Simulation summary

With DD-r²SCAN, we obtain for the F_{i}–V_{Ca} pair in α-CaF2 (energetically preferred configuration in each charge state) (remark: not checked against measurements) a transition level above valence band (0/-1) of 3.49 eV, a pressure coefficient of the transition level's height above the valence band (0/-1) of 21 meV/GPa and a pressure coefficient of the transition level's depth below the conduction band (0/-1) of 50 meV/GPa.

Calculations on lone lead atom on a free-standing one-layer 1T-PtS2 membrane with two S vacancies, one in each face and as near each other as possible with rev-vdW-DF2 on r²SCAN+rVV10 geometries (remark: the same calculation in r2SCAN+rVV10 missed its lab check; the empty opening is metastable) yield an energy relative to an adatom on the pristine sheet (at its deepest site) of -2.12 eV and an energy relative to an adatom on the pristine sheet (at the transition state for passing through) of 0.02 eV.

With r²SCAN+rVV10//rev-vdW-DF2, we obtain for AlH(CH3)2(ads) → Al(CH3)2(ads) + H(ads) on Al3Ti(110) (Al termination, F precoverage 15.0 nm⁻²) (surface cell area 1.4 nm²) (remark: this method puts whole depositions too far uphill; the surface itself rearranges; an adsorbed state may be short-lived; the layer has a lower arrangement that the search missed; may include a further rebuilding of the surface) a reaction energy (each species adsorbed separately) of -1.43 eV.

With DFT (PBEsol), we obtain for H diffusion along the Σ3 (111)[1-10] symmetric tilt grain boundary in bcc W (remark: the same calculation in r2SCAN missed its lab check) a migration barrier of the interstitial H (along [1-10]) of 0.81 eV and a migration barrier of the interstitial H (along [11-2]) of 0.81 eV.

With r²SCAN on HSE06 geometries, we obtain for an Au_{i} center in sapphire (Al2O3) (charge 0, spin 1/2, about C1 symmetry, nucleus: O with 3 Al at 1.82 to 1.99 Å and 1 Au at 2.13 Å, 2.13 Å from the atom with the most spin) (remark: this charge is never the stable one) a quadrupole coupling eQVzz/h of ¹⁷O of 2.64 MHz and a net spin on the atom (in its Voronoi cell) of 0.132 electrons.

With rev-vdW-DF2, we obtain for an ordered monolayer of the silanetriol C8H20O3Si (O-H* + R-Si(OH)3 → O-Si(OH)2R* + H2O, R = octyl) on hydroxyl-covered m-ZrO2(-111) bearing 4.5 bridging OH/nm² (surface density 4.51 molecules per nm², 2 in each cell) (remark: not checked against measurements; the silanes aren't cross-linked; includes a rearrangement of the surface) a reaction energy per molecule (from the uncoated surface and the gas, negative if favourable) of -1.60 eV and a reaction energy per area (from the uncoated surface and the gas, negative if favourable) of -7.2 eV/nm².

With LAK on r²SCAN geometries, we obtain for an O atom (bonded to 1 In and 2 Ga; 3.83 Å from the defect) at an O vacancy (charge +2; the missing O was bonded to 1 In and 2 Ga; nearest metals Ga at 2.6 Å, In at 2.6 Å, Ga at 2.8 Å, Ga at 3.0 Å and Ga at 3.2 Å) in amorphous indium gallium zinc oxide with an atomic ratio of In:Ga:Zn = 1:4:1 (remark: such values missed their lab check; a learned potential made the glass) a quadrupole coupling C_Q of ¹⁷O of 5.53 MHz.

With r²SCAN+rVV10, we obtain for a 6-atom Fe nanocluster on β-Si3N4(10-10) whose surface holds 4.5 NH2 and 4.5 NH per nm² (not reacted with the substrate) (remark: this method missed its lab check; the flat form isn't level) an energy of the heaped or upright form less the flat-lying form of -2.85 eV.

With PBEsol ΔSCF on r²SCAN+rVV10 geometries, we obtain for an O atom (bonded to C and Hf; one of 3 alike) of intact adsorbed Hf(OMe)4 on amorphous SiO2 with 4.1 F atoms/nm² (coverage = 0.69/nm2) (remark: its lab check passed, but had no case like this; one small patch, and a learned potential made the glass; the surface is metastable, as it has a lower form; at best metastable, as a reacted form is lower) a core-level O 1s binding energy (from the vacuum level of the adsorbate-free surface, calibrated to one measured line) of 537.67 eV and a core-level O 1s binding-energy shift (relative to the substrate's own line) of -1.10 eV.

With rev-vdW-DF2, we obtain for out-diffusion of H toward the Si-terminated hexagonal MoSi2(10-11) surface (1.4 H/nm², most stable site at 2.15–4.3 Å depth → most stable site at depth ≤ 2.15 Å) (remark: not checked against measurements; not the effective barrier, as the route passes a lower minimum that would trap the atom) an energy of the saddle point relative to the starting site (without zero-point energy) of 0.12 eV.

With r²SCAN+rVV10, we obtain for rs-Zn0.67Mg0.33O doped with 8.33 cat.% Na and compensated by V_O on 4.17% of the O sites (fully relaxed, single Zn28Mg16Na4O46 SQS) (remark: this method missed its lab check) an energy relative to the wurtzite phase of -43.7 meV per formula unit.

With optB88-vdW//rev-vdW-DF2, we obtain for the reaction Ni(CH2CHCH2)(Cp)* → Ni(CH2CHCH2)* + (Cp)* on Ni/Si-terminated NiSi(111) precovered with 2.6 N(CH3)2 per nm² (surface cell area 1.16 nm²) (remark: the same calculation in rev-vdW-DF2 missed its lab check on clean surfaces' barriers; the layer rearranges into a higher form than its reference, and a lower one may exist; the barrier may be too high, as the path starts above the reactants' lowest state) an activation barrier from the adsorbed reactant of 0.80 eV.

With r²SCAN on r²SCAN+rVV10 geometries, we obtain for the reaction Si-H + HBr → Si-Br + H2 of one molecule with one Si-H bond in hydrogenated a-Si containing 10 atomic percent hydrogen (represented by H12Si108) (single Si–H bond (1.49 Å) chosen for a low TS energy, attacked Si with neighbours H at 1.49, Si at 2.32, Si at 2.32, Si at 2.35 Å, leaving H with 1 Si neighbours) (remark: the same calculation in r2SCAN+rVV10 missed its lab check on reaction energies; a learned potential made the glass; some cells of the glass have a lower form) a reaction energy (from the free gas and the empty glass, with the by-product removed to the gas, negative if favourable) of -0.18 eV.

Calculations on Si on Hf's site next to a vacancy of O in HfZrO4 (space group Pc) (on the O site with 2 Hf + 1 Zr neighbours at a mean 2.11 Å, net spin 1 μB at charge +1 and 0 μB at charge 0, in a metastable form at charge +1) with hybrid DFT (HSE06) (remark: it has rearranged away from the named sites; one charge is never the lowest (negative U); such values missed their lab check) yield an emission width at 0 K (electron capture at charge +1) of 0.55 eV.

Calculations on the reaction Ga(CH3)2* + H* → GaCH3* + CH4(g) (elimination from an adsorbed fragment; the group's CH3 leaves with the other site's H, and its Ga atom bonds to that site) at the two atoms of one dimer (Si-Ga(CH3)2 and Si-H) on otherwise H-covered Si(001)-2×1 (2.36 nm² cell) with HSE06-D3(BJ)//r²SCAN+rVV10 (remark: its k-points omit Γ, so the gap may be too wide) yield a lowest unoccupied level of the slab (after the step, with any gaseous product gone, relative to vacuum) of -3.15 eV.

With r²SCAN+rVV10, we obtain for the reaction In-O + HBr → In-Br + H-O of one molecule with one In-O bond in glassy InGaZnO4 (at one typical 2.08 Å bond of the attacked InO6 unit, leaving-group O attached to 2 Ga and 2 In, its other bonds at 104°, 122° and 131° to this one) (remark: this method missed its lab check on reaction energies; a learned potential made the glass; other bonds change too; the search is unsure in glasses with a metal; the molecule falls apart with no barrier; the attacked bond doesn't fully break) a free energy of reaction (each gas at 1 bar, 25 °C) of 2.10 eV, a free energy of reaction (each gas at 1 bar, 400 °C) of 2.71 eV and a free energy of reaction (each gas at 1 bar, 900 °C) of 3.52 eV.